Simulation summary

compound, space group, case, functional, remark, result
amorphous phase of In-Ga-Zn-O with 2:1:1 cation stoichiometry, -, "O atom (bonded to 3 In at 2.05 to 2.09 Å), sample 3, generated by quenching, no defect introduced", LAK on r2SCAN geometries, such values missed their lab check; a learned potential made the glass, C_Q (e²qQ/h) of ¹⁷O 4.36 MHz
non-crystalline SiO₂ carrying 4.1 OH per nm² of surface, -, "Si atom (in C3H9OSi; bonded to O and 2 C, and to O of the surface) of the adsorbed product of the step O-H* + SiMe3(OMe) → O-SiMe2(OMe)* + CH4, areal coverage of 0.69 per square nanometer", r2SCAN ΔSCF on r2SCAN+rVV10 geometries, "its lab check passed, but had no case like this; one small patch, and a learned potential made the glass; the surface is metastable, as it has a lower form; the product may have lower forms", "Si 2p3/2 core ionization energy (relative to the vacuum level of the surface with no adsorbate, calibrated using one experimental peak) 107.37 eV; ΔBE(Si 2p3/2) vs. the substrate peak -1.49 eV; Si 2p3/2 BE shift from the substrate line (initial-state part only) -1.47 eV; final-state component of the Si 2p3/2 CLS (referenced to the substrate line) -0.02 eV"
tetragonal (P42/nmc) ZrO2 with Ge on 6.25% of the cation sites, -, "clamped to the polar phase's (001) plane at -1% biaxial strain, in its own lowest orientation, one quasi-random Zr30Ge2O64 cell", r2SCAN+rVV10, -, "volume per cation site 33.31 Å³; σ_∥ (mean in-plane stress, tensile positive) -2.4 GPa"
diamond cubic Si, Fd-3m, "Al on Si's site next to interstitial C, charge 0, C2v symmetry", RPBE at r2SCAN's lattice, -, "⟨d(C–Si)⟩ (defect C, 2 neighbors, 64-site cell, 1 k-point) 1.813 Å; d(Al–C) at the defect (64-atom host supercell, 1 k-point) 1.891 Å"
"AlEt3 adsorbed on fluorinated monoclinic HfO2(-111), with 18.3 F per nm²", -, molecularly adsorbed at 0.76 per nm², r2SCAN+rVV10, "not checked against measurements; partly dissociated, with a bond stretched by over 18%; counts from the monomer, though the vapour can be largely dimers; the surface is metastable, as it has a lower form; a bond of the surface opens", E_ads (negative for stable adsorption) -1.26 eV
gas-phase dissociation Rh(OMe)2⁺ (rearranged) → Rh(OMe)⁺ (rearranged) + OCH3, -, -, ωB97M-V//ωB97X-D3(BJ), not checked against measurements, energy of dissociation at 0 K 2.92 eV
F adatom on free-standing monolayer 2H-MoSe₂, -, -, rev-vdW-DF2, not checked against measurements, binding energy of the free neutral atom to the sheet (positive if bound) 1.95 eV
alpha-Al₂O₃, No. 167, "P_O center, total magnetization (μB): 1 for q = +2, 0 for q = +1, metastable minimum for q = +1", r²SCAN, "one charge is never the lowest (negative U); such barriers missed their lab check, and real ones can be far lower", "classical electron-capture energy barrier from the crossing of the configuration-coordinate curves, initial charge +2 2.20 eV; ΔE_b for e⁻ capture (Marcus), initial charge state +2 2.40 eV; classical hole-capture energy barrier from the crossing of the configuration-coordinate curves, initial charge +1 0.14 eV; hole capture barrier from Marcus theory (initial charge state +1) 0.07 eV"
InGaZnO₄ (amorphous), -, "O atom (bonded to 2 In and 2 Zn at 1.95 to 2.21 Å), sample 3, generated by quenching, no defect introduced", HSE06 on r2SCAN geometries, such values missed their lab check; a learned potential made the glass, C_Q (e²qQ/h) of ¹⁷O -3.56 MHz
polar orthorhombic (Pca21) Hf0.5Zr0.5O2 with Ce on 6.25% of the cation sites, -, "(111) film at -2% biaxial strain, one quasi-random Hf15Zr15Ce2O64 cell, uniform polarization reversal through the tetragonal structure", HSE06 on r2SCAN+rVV10 geometries, -, computed E_gap (at the transition state) 4.29 eV
gaseous Fe(CO)3, -, name: tricarbonyliron, B2GP-PLYP-D3(BJ)//ωB97X-D3(BJ), "the singlet is spin-contaminated, so the true gap is probably about twice this; spin-contaminated", ΔE_elec(singlet − triplet) 0.43 eV
vacuum-separated Hf₀.₅Zr₀.₅O₂ (101) slab containing 8 cation planes and constructed from the tetragonal structure (space group P42/nmc), -, "4 O replaced (2 F for each) per 45 Å² surface cell per side, layer-by-layer Hf/Zr ordering, indices of the 3.6 × 3.6 × 5.2 Å bulk cell", r2SCAN+rVV10, "not checked against measurements; the film left that phase as it relaxed, and what it became depends on the search", "excess stress per surface in the direction of the 7.16 Å cell edge (positive values tensile) -1.57 N/m; surface excess stress per side of the slab, at right angles to the 7.16 Å cell axis (negative if compressive) -2.70 N/m; magnitude of the excess shear stress per face along the 7.16 Å cell edge 0.02 N/m"
step c-[CH₂CH₂CH₂CH₂CH₂](ad) → c-[CH₂CH₂CH₂CH₂CH](ad) + H(ad) on the Si-terminated (011) facet of MnP-structured RhSi (b < a < c), -, -, harmonic transition-state theory on rev-vdW-DF2, this method missed its lab check on barriers, "log10 of the rate constant of the forward reaction in s⁻¹ at 200 °C 2.3; log10 of the rate constant of the forward reaction in s⁻¹ at 300 °C 4.0; log10 of the rate constant of the forward reaction in s⁻¹ at 400 °C 5.3; log10 of the reverse rate constant in s⁻¹ at 300 °C, per site at unit coverages 1.5; common logarithm of the reaction probability per molecule striking the surface from the gas at 300 °C -7.8"
O interstitial in amorphous In-Ga-Zn-O (In:Ga:Zn = 1:4:1), -, -, r²SCAN, "a learned potential made the glass; not checked against measurements, and a related check on crystals missed", σ of ε(0/-2) over sites 0.25 eV; site-to-site standard deviation of the charge transition level ε(0/-2) relative to the VBM 0.35 eV
AlCl₃ adsorbate on W(110), -, -, r2SCAN+rVV10//rev-vdW-DF2, "the same calculation in rev-vdW-DF2 missed its lab check on binding energies; some starts fell apart, so it may be short-lived", "harmonic-oscillator adsorption free energy at 10 Pa, 200 °C -1.49 eV; harmonic-oscillator adsorption free energy at 10 Pa, 300 °C -1.25 eV; harmonic-oscillator adsorption free energy at 10 Pa, 400 °C -1.01 eV"
GeSi₃, No. 115, "Ru_Ge center, chemically ordered alloy, elemental reservoirs (Δμ_i = 0 for all species)", rev-vdW-DF2 with HSE06 band edges, not checked against measurements, defect formation energy at mid-gap 0.87 eV; thermodynamically stable charge state at E_F = E_VBM + E_g/2 0.00 e
the Σ13 (320)[001] symmetric tilt grain boundary in fcc Ir, -, -, PBEsol+SOC + Landauer transport, the same calculation in r2SCAN missed its lab check, areal resistance 0.393 fΩ m²; average probability of electron reflection 43.4 %; areal Landauer conductance 1.103 ×10¹⁵ S/m²
amorphous phase of In-Ga-Zn-O with 3:1:1 cation stoichiometry, -, "O atom (bonded to 4 In; to 3 In and 1 Ga without the defect; 2.18 Å from the defect) at an O vacancy holding one H (charge -1; as H on metal; the missing O was bonded to 3 In and 1 Ga; nearest metals Ga at 1.4 Å, In at 2.0 Å, In at 2.5 Å, In at 3.6 Å and Ga at 3.9 Å)", r²SCAN, "such values missed their lab check; a learned potential made the glass; metals trap two of the electrons, and in HSE06 such forms are almost never as stable as charge +1", C_Q (e²qQ/h) of ¹⁷O 3.48 MHz; quadrupolar asymmetry parameter η_Q 0.75
Zn-Ti co-doped wurtzite AlN with 16.7% Zn and 16.7% Ti on the cation sites, -, "(0001)-oriented film at +3% biaxial strain, single Al₃₂Zn₈Ti₈N₄₈ special quasirandom structure", r²SCAN, not checked against measurements, longitudinal sound velocity v_33^D 8.37 km/s
the reaction CH3C(C)CH* → CH3CC* + CH* on Al-terminated γ-TiAl(110), -, -, rev-vdW-DF2, not checked against measurements, "reaction energy relative to isolated adsorbed species, without coadsorbate interactions -0.42 eV"
crystalline InGaZnO₄ (R3m) at a substitutional Lu doping level of 3.1×10²¹/cm³ (Zn-site fraction 25%), -, "crystalline, Ga and Zn in distinct layers, ordered neutral dopants, lattice constants fixed at pristine r2SCAN values, SOC neglected", r²SCAN, the same calculation in HSE06 missed its lab check, optical effective mass of electrons m*_opt 0.656 m_e; bare plasma frequency ω_p 2.54 eV
"initially adsorbate-free β-Ga₂O₃(010) surface in a rearranged configuration, at an adsorbed HBr loading of 7.3/nm²", -, 1.37 nm² slab cell, HSE06//r2SCAN+rVV10, "a rebuilt layer, which a real surface needn't reach", "ΔV_vac relative to the unmodified surface, referenced to the bulk-like potential in the slab interior 0.42 eV"
HBr adspecies on the Si termination of C54 TiSi₂(111), -, -, RPBE//rev-vdW-DF2, the same calculation in rev-vdW-DF2 missed its lab check, adsorption energy (negative values indicate binding) 0.04 eV
"single Bi atom on unsupported 1H-phase MoSe₂ monolayer with a Mo vacancy and three of the Se atoms bonded to it also missing, cut from the upper face", -, -, RPBE on r2SCAN+rVV10 geometries, not checked against measurements; leaving the opening costs more, "energy barrier for penetration through the sheet from above, measured from the landing site 1.24 eV; bottom-to-top penetration barrier (E_b) from the as-landed adsorbed state 1.19 eV"
H₂O₂ adsorbed on a freestanding MoS₂ monolayer with one S vacancy per 16 top-layer S sites, -, "coverage 0.72 per nm², reacted: split into O (on Mo) and OH2 (unbound), 1 O-O and 1 O-H bonds opened and 1 O-H bond formed", ωB97M-V//r2SCAN+rVV10, not checked against measurements; other products may be lower, E_ads for reactive adsorption from the gas phase (negative if exothermic) -5.82 eV
amorphous phase of In-Ga-Zn-O with 1:3:6 cation stoichiometry, -, "O atom (bonded to 1 Ga and 3 Zn; 3.24 Å from the defect) at interstitial H (charge -1; as a hydroxyl; nearest metals Zn at 2.4 Å, Zn at 2.4 Å, In at 2.6 Å, Zn at 2.7 Å and Zn at 2.7 Å)", HSE06 on r2SCAN geometries, "such values missed their lab check; a learned potential made the glass; metals trap two of the electrons, and in HSE06 such forms are almost never as stable as charge +1", C_Q (e²qQ/h) of ¹⁷O 2.38 MHz
OH-terminated bixbyite In₂O₃(111) with a bridging OH density of 3.4 nm⁻², -, "C atom (in C9H24HfN3; bonded to 3 H and N; C-N 1.46 Å; one of 2 alike) of the adsorbed product of the step O-H* + Hf(NEtMe)4 → O-Hf(NEtMe)3* + HNEtMe, areal coverage of 0.56 per square nanometer", PBEsol ΔSCF on r2SCAN+rVV10 geometries, "its lab check passed, but had no case like this; the product may have lower forms", "C 1s core ionization energy (relative to the vacuum level of the surface with no adsorbate, calibrated using one experimental peak) 289.81 eV"
the gas-phase dissociative ionization e⁻ + Ru(EtCp)Et → RuEt⁺ (rearranged) + EtCp + 2 e⁻, -, -, B2GP-PLYP-D3(BJ)//ωB97X-D3(BJ), not checked against measurements, 0 K thermochemical threshold energy 11.32 eV
free-standing (110) film of 8 cation layers cut from zinc blende (F-43m) GaN, -, "clean slab, indexed to a 4.5 × 4.5 × 4.5 Å bulk cell", r2SCAN+rVV10, not checked against measurements, "magnitude of the in-plane cation off-centering relative to the anions at the slab center 0.024 Å; abs. OOP polar displacement, cations vs. anions, film center 0.000 Å"
gaseous GaMe2Et, -, -, PBE0-D3(BJ), -, total dipole moment 0.10 D; energy of the highest-lying occupied molecular orbital -7.00 eV; computed E_gap (HOMO-LUMO) 6.46 eV; zero-point vibrational energy 355.4 kJ/mol; standard molar entropy S°_m(298 K) 402 J/(mol K); ω of the strongest IR band (harmonic) 3029 1/cm
H-terminated Si(001)-(2×1) under −3.0% biaxial strain, -, "reaction C (second layer) + Si (top layer) → C (top layer) + Si (second layer) (direct exchange between the top two layers; the two bonded atoms swap places directly, with no adatom or vacancy to help), in-plane supercell area 2.22 nm²", transition-state theory on HSE06-D3(BJ)//r2SCAN+rVV10 with a ωB97M-V cluster correction, not checked against measurements, log10 of the rate constant in s⁻¹ at 400 °C -11.9; log10 of the rate constant in s⁻¹ at 600 °C -6.0; log10 of the rate constant in s⁻¹ at 800 °C -2.3; log10 of the rate constant in s⁻¹ at 1000 °C 0.2
regular Si–Si pair bond in the near-interface region of Si₄O₅N₂ on Si(001), -, "1.0 Å into the Si from interface 1, total charge 0, reaction: Si-Si + NH3 → Si-NH2 + H-Si", r²SCAN, one path at one site in one model; only H's modes are counted; not checked against measurements, "ΔE_ZPE‡ (forward, H) -0.185 eV; ΔZPE of the forward barrier for D -0.131 eV; ΔZPE‡_rev (H) -0.069 eV; ΔZPE of the reverse barrier with deuterium -0.049 eV; ZPE correction to ΔE_rxn with ordinary hydrogen (protium) -0.117 eV; ZPE correction to the reaction energy (D) -0.083 eV"